formula  space group  functional  calculated VBM–CBM gap [eV]
Mo2Al3  #139  PBE+SOC  0.0